| formula | case | theory | remark | 295 K ordinary Hall coeff. (low field, B along a, − for electrons, + for holes) [×10⁻¹⁰ m³/C] | low-field ordinary RH (295 K, H ∥ c) [×10⁻¹⁰ m³/C] | low-field ordinary Hall constant at 295 K, averaged over field directions (positive if hole-like) [×10⁻¹⁰ m³/C] |
|---|---|---|---|---|---|---|
| C14 Laves phase LuOs2 | r2SCAN-optimized geometry | r2SCAN + SOC + Boltzmann transport with a constant relaxation time | the same calculation in r2SCAN missed its lab check on Hall coefficients for a constant mean free path; a component's sign depends on the scattering that is assumed; so anisotropic that a polycrystal's value can lie far from the mean | 0.025 | -2.37 | -0.772 |